According to MS-B86bl, Cu5 In1 in P-62m has a volume of 13.0 A^3/atom.
At the optPBE-vdW level, Cd2 Cl6 Mn1 in P-31m shows a volume of 25.1 A^3/atom.